Calculated properties

amorphous indium gallium zinc oxide with an atomic ratio of In:Ga:Zn = 2:3:1, 10 O atoms (those within 4 Å of the defect) at an O vacancy (charge +2; the missing O was bonded to 2 In and 1 Ga; nearest metals In at 1.7 Å, Ga at 2.1 Å, In at 2.5 Å, Ga at 2.8 Å and Zn at 3.0 Å) / r2SCAN (remark: not checked against measurements; a learned potential made the glass; includes a lasting rearrangement of the glass; without the cell's charged background, about 0.2 eV higher per unit of positive charge) / initial-state contribution to the mean oxygen 1s binding-energy shift from the same atoms in the absence of the defect 0.34 eV
zinc blende gallium(III) arsenide in #216, complex formed by a vacancy on the Ga sublattice and Se on the As site, in the q = -2 charge state / r2SCAN (remark: such values missed their lab check, which had only other elements; one k-point can split like atoms by about 0.3 eV) / ΔE_B(Ga 2p) relative to the perfect crystal (initial state, mean of 3 atoms 3.1 Å from the defect centre) -0.12 eV / ΔE_B(Ga 2p) relative to the perfect crystal (initial state, mean of 6 atoms 4.1 Å from the defect centre) -0.60 eV / ΔE_B(Ga 2p) relative to the perfect crystal (initial state, mean of 3 atoms 4.9 Å from the defect centre) -0.62 eV
gas-phase abstraction Cu(P(CH3)3)(acac) + OH → Cu(CH3C(O)CHC(CH2)O)(P(CH3)3) + H2O, acac: acetylacetonate / transition-state theory with Eckart tunneling on ωB97M-V//ωB97X-D3(BJ) (remark: not checked against measurements) / decadic logarithm of the fraction of reactive collisions in the infinite-pressure limit at 100 °C -3.4 / decadic logarithm of the fraction of reactive collisions in the infinite-pressure limit at 200 °C -3.5 / decadic logarithm of the fraction of reactive collisions in the infinite-pressure limit at 300 °C -3.6 / decadic logarithm of the fraction of reactive collisions in the infinite-pressure limit at 400 °C -3.6
reaction Al(CH3)3* → Al(CH3)2* + CH3* on Al/Ir-terminated IrAl(110) precovered with 7.8 Cl per nm², cell cross-section 1.02 nm^2 / r2SCAN+rVV10//rev-vdW-DF2 (remark: the same calculation in rev-vdW-DF2 missed its lab check on clean surfaces' barriers; the layer rearranges into a higher form than its reference, and a lower one may exist; the clean surface was searched harder than the layer; only an estimate, as no saddle converged; it binds differently on the clean surface; the clean surface's value is doubtful) / difference in gas-referenced transition-state energy between the covered and clean surfaces (covered − clean) 1.37 eV
zircon-type ZrSiO4, B on the O site / HSE06 / minimum B–O interatomic distance in charge state +1 1.57 Å / B dopant offset from the lattice site at q = +1 1.30 Å / minimum B–Si interatomic distance in charge state -1 1.84 Å / B dopant offset from the lattice site at q = -1 0.16 Å / minimum B–Si interatomic distance in charge state -2 1.81 Å / B dopant offset from the lattice site at q = -2 0.11 Å
IGZO (InGaZnO4) in #10, complex formed by a vacancy on the Ga sublattice and W on the In site, ordered cation arrangement, at the In site with 6 O nearest neighbours, mean distance 2.19 Å, net magnetization 2 μB in charge state +2 and 1 μB in charge state +1 / r2SCAN (remark: one charge would lose its carrier to a band; from an extrapolated curve; such barriers missed their lab check, and real ones can be far lower) / Marcus barrier for electron capture in charge state +2 1.13 eV / Marcus barrier height for hole trapping at the defect with charge +1 0.16 eV
the aqueous equilibrium [Pb(C2H7NO)(H2O)3]²⁺ ⇌ [Pb(C2H7NO)(OH)(H2O)]⁺ + H2O + H⁺, ligand, in any protonation state: ethanolamine / PBE0-D3(BJ)/SMD//B3LYP-D4 with 12 explicit outer waters (remark: the same calculation in ωB97M-V/SMD missed its lab check; the method's mean absolute error on like measurements is 2.2 log units; a structure keeps a stray imaginary mode) / −log₁₀ K_a (T = 25 °C) 4.4
otherwise H-covered Ge(110), band of the rock of SiH3 bonded to Ge (2 modes per cell) at the reacting site before the step SiH3* → SiH* + H2(g) (at two bonded surface atoms (Ge-SiH3 and Ge-H)), 1.4 nm² cell / rev-vdW-DF2 (remark: not checked against measurements) / per-cell infrared absorption intensity for light polarized normal to the surface 1.8 km/mol